Simulation summary

Q: What does DFT (PBE) give for ZnCuO$_2$ [Cm]?
A: The average of the 4 shortest interatomic distances from the Cu site is 1.989 Å.

Task: estimate the DFT (r2SCAN) result for CuBO$_2$ [P2$_1$/c].
Answer: average of the 4 shortest interatomic distances from the Cu site 2.110 Å